First-principles data

[HSE06@PBE] tetragonal gallium aluminum phosphide Ga4AlP5 (I-4): calculated band gap = 2.27 eV
[LDA] monoclinic tin mercury selenide SnHgSe2 (Cm), +1% biaxial strain in the (001) plane, other dimensions held: calculated band gap = 0.00 eV
[r2SCAN+D4] cubic Se (Pm-3m): density of states within about 0.2 eV of the Fermi level = 0.467 states/eV per atom, mean Fermi velocity = 16.51 10⁵ m/s, energy relative to the P3221 structure = 219.3 meV/atom
[r²SCAN] SiSn (F-43m) (remark: doubtful: it includes the strain energy of another functional's geometry): energy relative to the Cm structure = -9.06 meV/atom